Formula	Symmetry	System	Theory	Remark	Result
ordered In<sub>0.75</sub>Ga<sub>0.25</sub>Sb<sub>0.25</sub>As<sub>0.75</sub>	Amm2	+3.6% biaxial strain in the (100) plane	DFT-PBEsol	-	minimum optical phonon frequency ω<sub>min</sub> at the Γ point (imaginary modes negative) 43.46 cm⁻¹
LiK<sub>2</sub>BiCl<sub>6</sub>	R3	-	WC	-	minimum optical phonon frequency ω<sub>min</sub> at the Γ point (imaginary modes negative) 37.48 cm⁻¹
TiCd<sub>2</sub>	P4/nmm	-	DFT-PBEsol	-	minimum optical phonon frequency ω<sub>min</sub> at the Γ point (imaginary modes negative) 42.69 cm⁻¹; phonon contribution to the basal-plane electrical resistivity at room temperature 17.80 μΩ·cm; phonon-limited resistivity along the c axis at room temperature 29.05 μΩ·cm; electron-phonon coupling strength λ 0.460; electron mean free path at room temperature 9.671 nm
ordered Ga<sub>0.4</sub>Al<sub>0.6</sub>P<sub>0.8</sub>As<sub>0.2</sub>	Imm2	-	DFT-r2SCAN	-	minimum optical phonon frequency ω<sub>min</sub> at the Γ point (imaginary modes negative) 81.30 cm⁻¹
Te<sub>2</sub>O<sub>3</sub>F<sub>2</sub>	P-1	-1% biaxial strain in the (001) plane	PET-MAD-S 1.6+D3(BJ) (machine-learned potential)	-	minimum optical phonon frequency ω<sub>min</sub> at the Γ point (imaginary modes negative) 77.64 cm⁻¹
Sn<sub>2</sub>Pb<sub>3</sub>Si<sub>3</sub>	Cmm2	+1% biaxial strain in the (001) plane, other dimensions held	PET-MAD-S 1.6 (machine-learned potential)	-	minimum optical phonon frequency ω<sub>min</sub> at the Γ point (imaginary modes negative) 26.20 cm⁻¹
pyrite-type MgO<sub>2</sub>	-	+3% uniaxial strain along [001], other dimensions held	AM05	-	minimum optical phonon frequency ω<sub>min</sub> at the Γ point (imaginary modes negative) 213.8 cm⁻¹
Li<sub>3</sub>Zn	I4/mmm	on the lattice of Pd3Zn	DFT-r2SCAN	-	minimum optical phonon frequency ω<sub>min</sub> at the Γ point (imaginary modes negative) 192.8 cm⁻¹
tetragonal SrTiO<sub>3</sub>	-	+1.2% shear strain between [110] and [001]	DFT-r2SCAN	-	minimum optical phonon frequency ω<sub>min</sub> at the Γ point (imaginary modes negative) -91.58 cm⁻¹
Hf<sub>2</sub>TiS<sub>6</sub>	C2/m	-	rVV10	doubtful	minimum optical phonon frequency ω<sub>min</sub> at the Γ point (imaginary modes negative) -82.46 cm⁻¹
Cd3MgSeTe3	Pmm2	-	PET-OMAD-S (machine-learned potential)	-	minimum optical phonon frequency ω<sub>min</sub> at the Γ point (imaginary modes negative) 30.33 cm⁻¹; direction-averaged lattice contribution to the thermal conductivity at room temperature 3.840 W/m-K; average lattice thermal conductivity of the isotopically pure crystal at room temperature 3.889 W/m-K
MgPb2SnS4	P2/m	-	PET-OMat-S (machine-learned potential)	-	minimum optical phonon frequency ω<sub>min</sub> at the Γ point (imaginary modes negative) 33.31 cm⁻¹
MgZnAl	Imma	-	DFT-HSE06	-	minimum optical phonon frequency ω<sub>min</sub> at the Γ point (imaginary modes negative) 75.34 cm⁻¹
Rb<sub>4</sub>BiAsSb<sub>4</sub>	Fmm2	-	PET-MAD-S 1.6 (machine-learned potential)	doubtful: it relaxed to a cell whose proportions differ from the given one's by over 8%	minimum optical phonon frequency ω<sub>min</sub> at the Γ point (imaginary modes negative) 19.57 cm⁻¹
BaRu2Sn2	I4/mmm	-	DFT-r2SCAN	-	minimum optical phonon frequency ω<sub>min</sub> at the Γ point (imaginary modes negative) 80.46 cm⁻¹
Hg2Cd2Se3Te	Pm	+0.75% biaxial strain in the (100) plane	DFT-r2SCAN	-	minimum optical phonon frequency ω<sub>min</sub> at the Γ point (imaginary modes negative) 18.56 cm⁻¹